1. zero-bias MIM junction of FE ZrO$_2$(111) (Pca2_1) with Ru(0001) on both sides, 6 cation planes thick, hcp Ru strained to fit the film, abrupt single-domain model, polarization counted from cubic fluorite, with 1/2 O added and 1/2 H added for each outermost cation at its top interface, polarized toward the top interface: RPBE on r2SCAN+rVV10 geometries (remark: not checked against measurements; includes any change in the interface's reconstruction) energy change from the stoichiometric interface relative to O$_2$ and H$_2$ at 0 K, uncorrected -2.47 eV per OH added